Simulation summary

ZrNb₂CN₂ (space group I4/mmm) by GAM → average DOS within approximately ±0.2 eV of the Fermi level 0.382 states/eV per atom
CuIn₂ (space group R3̄m) by HSE06 hybrid DFT → average DOS within approximately ±0.2 eV of the Fermi level 0.343 states/eV per atom, ⟨vF⟩ 12.56 10⁵ m/s
ZrWSe₃Te (space group P3m1), at 4 GPa by HSE06 hybrid DFT → average DOS within approximately ±0.2 eV of the Fermi level 0.314 states/eV per atom
NbWSe₄ (space group P2/m), on the lattice of NbWS4 by DFT-LDA → average DOS within approximately ±0.2 eV of the Fermi level 0.525 states/eV per atom
FePd₂Cu (space group P4/mmm), +1.5% uniaxial strain along [001] by r2SCAN+rVV10 → average DOS within approximately ±0.2 eV of the Fermi level 0.554 states/eV per atom, ⟨vF⟩ 5.272 10⁵ m/s, spin polarization near the Fermi level -52.98 %, highest spin magnetic moment among all atomic sites 3.339 Bohr magnetons, elastic strain energy 0.522 meV atom⁻¹, uniaxial stress (tension positive) 1.032 GPa
Hf₃C (space group Immm), on the lattice of Ti3C by MS1 → average DOS within approximately ±0.2 eV of the Fermi level 0.802 states/eV per atom, ⟨vF⟩ 3.313 10⁵ m/s
ordered Sn₀.₂₅Si₀.₂₅Ge₀.₅ (space group R3m), -3% biaxial strain in the (0001) plane by AM05 → average DOS within approximately ±0.2 eV of the Fermi level 0.071 states/eV per atom, elastic strain energy 20.95 meV atom⁻¹, mean in-plane stress σ∥ (positive = tensile) -4.564 GPa
Ag₃CuAl₂ (space group P3m1) by r2SCAN meta-GGA → average DOS within approximately ±0.2 eV of the Fermi level 0.247 states/eV per atom
ordered Ba₀.₅Sr₀.₅Ag₂GeSi (space group Amm2) by HSE06 hybrid DFT → average DOS within approximately ±0.2 eV of the Fermi level 0.278 states/eV per atom
RuNbCN (space group Amm2) by HSE06 hybrid DFT → average DOS within approximately ±0.2 eV of the Fermi level 0.395 states/eV per atom
CaCu₄In (space group F4̄3m), +1.5% uniaxial strain along [001], other dimensions held by r2SCAN meta-GGA → average DOS within approximately ±0.2 eV of the Fermi level 0.455 states/eV per atom, elastic strain energy 1.557 meV atom⁻¹, uniaxial stress (tension positive) 2.087 GPa
rock-salt hafnium nitride (space group Fm3̄m), +1.2% uniaxial strain along [111] by LDA (VWN) → average DOS within approximately ±0.2 eV of the Fermi level 0.307 states/eV per atom, ⟨vF⟩ 10.76 10⁵ m/s
PbSTe (space group P6₃mc) by r2SCAN+rVV10 (remark: doubtful) → average DOS within approximately ±0.2 eV of the Fermi level 0.719 states/eV per atom
ordered Hf₁.₅Ti₀.₅Rh (space group P4mm), -1.5% biaxial strain in the (001) plane by DFT-LDA → average DOS within approximately ±0.2 eV of the Fermi level 0.666 states/eV per atom
Hf₂WC₃ (space group P3̄m1) by BLYP → average DOS within approximately ±0.2 eV of the Fermi level 0.241 states/eV per atom
hexagonal vanadium disilicide, +2% biaxial strain in the (11-20) plane by HSE06 hybrid DFT → average DOS within approximately ±0.2 eV of the Fermi level 0.390 states/eV per atom, elastic strain energy 15.11 meV atom⁻¹, mean in-plane stress σ∥ (positive = tensile) 9.339 GPa